Calculated properties

1. hexagonal lanthanum sesquioxide [P3̄m1, trigonal], defect pair of hydrogen in an interstitial position and silicon replacing lanthanum (Hᵢ–Si_La), ground-state configuration in each charge state: DD-r²SCAN (remark: not checked against measurements) algebraically smallest eigenvalue of Pij, the elastic dipole tensor, in the +2 charge state with EF at the valence-band edge (positive if the crystal expands) -10.8 eV, median eigenvalue of Pij for q = +2 and EF = Ev (positive = lattice expansion) -7.4 eV, elastic dipole tensor, max. principal value (q = +2, EF at VBM, > 0 for expansion) 7.0 eV
2. BN [F-43m], C on N's site next to a vacancy of B, in its lowest form at each charge: DD-r²SCAN (remark: not checked against measurements) algebraically smallest eigenvalue of Pij, the elastic dipole tensor, in the -2 charge state with EF at the valence-band edge (positive if the crystal expands) -5.2 eV, median eigenvalue of Pij for q = -2 and EF = Ev (positive = lattice expansion) 15.5 eV, elastic dipole tensor, max. principal value (q = -2, EF at VBM, > 0 for expansion) 15.5 eV
3. α-beryllium monoxide, carbon in an interstitial position (Cᵢ), most stable configuration on the diffusion path: DFT-PBEsol (remark: a rival form or path lies close; not checked against measurements) algebraically smallest eigenvalue of Pij, the elastic dipole tensor, in the -2 charge state with EF at the valence-band edge (positive if the crystal expands) 15.2 eV, median eigenvalue of Pij for q = -2 and EF = Ev (positive = lattice expansion) 26.5 eV, elastic dipole tensor, max. principal value (q = -2, EF at VBM, > 0 for expansion) 36.8 eV
4. HfSiO4 [I41/amd], vacancy of Hf next to interstitial H, in its lowest form at each charge: DD-r²SCAN (remark: not checked against measurements) algebraically smallest eigenvalue of Pij, the elastic dipole tensor, in the -1 charge state with EF at the valence-band edge (positive if the crystal expands) -2.7 eV, median eigenvalue of Pij for q = -1 and EF = Ev (positive = lattice expansion) 9.4 eV, elastic dipole tensor, max. principal value (q = -1, EF at VBM, > 0 for expansion) 13.8 eV
5. zinc-blende GaAs [F-43m], Y on Ga's site next to a vacancy of Ga, in the lowest form on its migration path: DD-r²SCAN (remark: the same calculation in r2SCAN missed its lab check) algebraically smallest eigenvalue of Pij, the elastic dipole tensor, in the -3 charge state with EF at the valence-band edge (positive if the crystal expands) -4.3 eV, median eigenvalue of Pij for q = -3 and EF = Ev (positive = lattice expansion) 3.8 eV, elastic dipole tensor, max. principal value (q = -3, EF at VBM, > 0 for expansion) 4.8 eV
6. CuAu-I ordered InGaAs₂ [P4̄m2, tetragonal], aluminum in an interstitial position (Alᵢ), alloy with ordered site occupancies, in the most stable geometry found along its diffusion pathway: hybrid DFT (HSE06) (remark: not checked against measurements) algebraically smallest eigenvalue of Pij, the elastic dipole tensor, in the +3 charge state with EF at the valence-band edge (positive if the crystal expands) 6.7 eV, median eigenvalue of Pij for q = +3 and EF = Ev (positive = lattice expansion) 13.3 eV, elastic dipole tensor, max. principal value (q = +3, EF at VBM, > 0 for expansion) 13.3 eV
7. sapphire (aluminum(III) oxide), defect pair of hydrogen in an interstitial position and carbon replacing oxygen (Hᵢ–C_O), ground-state configuration in each charge state: hybrid DFT (HSE06) (remark: not checked against measurements) algebraically smallest eigenvalue of Pij, the elastic dipole tensor, in the +1 charge state with EF at the valence-band edge (positive if the crystal expands) 3.7 eV, median eigenvalue of Pij for q = +1 and EF = Ev (positive = lattice expansion) 7.9 eV, elastic dipole tensor, max. principal value (q = +1, EF at VBM, > 0 for expansion) 23.3 eV
8. m-hafnium(IV) oxide, defect pair of hydrogen in an interstitial position and carbon replacing oxygen (Hᵢ–C_O), ground-state configuration in each charge state: hybrid DFT (HSE06) (remark: not checked against measurements) algebraically smallest eigenvalue of Pij, the elastic dipole tensor, in the +3 charge state with EF at the valence-band edge (positive if the crystal expands) -0.4 eV, median eigenvalue of Pij for q = +3 and EF = Ev (positive = lattice expansion) 11.8 eV, elastic dipole tensor, max. principal value (q = +3, EF at VBM, > 0 for expansion) 15.0 eV
9. HfZrO4 [Pc], Al on Hf's site next to N on O's site, an ordered alloy, in its lowest form at each charge: DFT (r2SCAN) (remark: the supercell may bias an open shell's anisotropy; not checked against measurements) algebraically smallest eigenvalue of Pij, the elastic dipole tensor, in the +3 charge state with EF at the valence-band edge (positive if the crystal expands) -0.8 eV, median eigenvalue of Pij for q = +3 and EF = Ev (positive = lattice expansion) 3.0 eV, elastic dipole tensor, max. principal value (q = +3, EF at VBM, > 0 for expansion) 7.9 eV
10. 4H-carborundum, defect pair of oxygen in an interstitial position and oxygen in an interstitial position (Oᵢ–Oᵢ), ground-state configuration in each charge state: DD-r²SCAN (remark: not checked against measurements) algebraically smallest eigenvalue of Pij, the elastic dipole tensor, in the 0 charge state (positive if the crystal expands) 17.2 eV, median of the three elastic dipole tensor eigenvalues for the defect with charge 0 (positive when the crystal tends to expand) 17.3 eV, highest principal component of the elastic dipole tensor, P_max (charge state 0, positive for expansion of the host) 36.8 eV
11. β-trisilicon tetranitride, defect pair of phosphorus replacing silicon and phosphorus replacing silicon (PSi–PSi), ground-state configuration in each charge state: hybrid DFT (HSE06) (remark: the pair may not be bound; not checked against measurements) algebraically smallest eigenvalue of Pij, the elastic dipole tensor, in the +2 charge state with EF at the valence-band edge (positive if the crystal expands) -12.2 eV, median eigenvalue of Pij for q = +2 and EF = Ev (positive = lattice expansion) -8.9 eV, elastic dipole tensor, max. principal value (q = +2, EF at VBM, > 0 for expansion) -7.3 eV
12. elemental silicon-I, defect pair of carbon in an interstitial position and substitutional carbon (Cᵢ–C_Si), ground-state configuration in each charge state: DFT (r2SCAN) algebraically smallest eigenvalue of Pij, the elastic dipole tensor, in the -1 charge state with EF at the valence-band edge (positive if the crystal expands) -11.6 eV, median eigenvalue of Pij for q = -1 and EF = Ev (positive = lattice expansion) -11.4 eV, elastic dipole tensor, max. principal value (q = -1, EF at VBM, > 0 for expansion) 6.6 eV
13. zinc-blende indium monophosphide [F4̄3m, cubic], chlorine in an interstitial position (Clᵢ), most stable configuration on the diffusion path: hybrid DFT (HSE06) (remark: the same calculation in r2SCAN missed its lab check) algebraically smallest eigenvalue of Pij, the elastic dipole tensor, in the +1 charge state with EF at the valence-band edge (positive if the crystal expands) 6.2 eV, median eigenvalue of Pij for q = +1 and EF = Ev (positive = lattice expansion) 7.3 eV, elastic dipole tensor, max. principal value (q = +1, EF at VBM, > 0 for expansion) 19.8 eV
14. β-Ga2O3 [C2/m], Al on Ga's site, in its lowest form at each charge: DFT (r2SCAN) (remark: not checked against measurements) algebraically smallest eigenvalue of Pij, the elastic dipole tensor, in the 0 charge state (positive if the crystal expands) -4.4 eV, median of the three elastic dipole tensor eigenvalues for the defect with charge 0 (positive when the crystal tends to expand) -3.9 eV, highest principal component of the elastic dipole tensor, P_max (charge state 0, positive for expansion of the host) -3.3 eV
15. wurtzite gallium mononitride, defect pair of a nitrogen vacancy defect and arsenic replacing nitrogen (VN–AsN), ground-state configuration in each charge state: DFT (r2SCAN) (remark: not checked against measurements) algebraically smallest eigenvalue of Pij, the elastic dipole tensor, in the -1 charge state with EF at the valence-band edge (positive if the crystal expands) 8.1 eV, median eigenvalue of Pij for q = -1 and EF = Ev (positive = lattice expansion) 15.1 eV, elastic dipole tensor, max. principal value (q = -1, EF at VBM, > 0 for expansion) 32.7 eV
16. indium gallium zinc oxide [P2/m, monoclinic], defect pair of an oxygen interstitial and aluminum replacing gallium (Oᵢ–Al_Ga), ordered-cation model, ground-state structure for each q: hybrid DFT (HSE06) (remark: not checked against measurements) algebraically smallest eigenvalue of Pij, the elastic dipole tensor, in the 0 charge state (positive if the crystal expands) 3.2 eV, median of the three elastic dipole tensor eigenvalues for the defect with charge 0 (positive when the crystal tends to expand) 3.4 eV, highest principal component of the elastic dipole tensor, P_max (charge state 0, positive for expansion of the host) 13.2 eV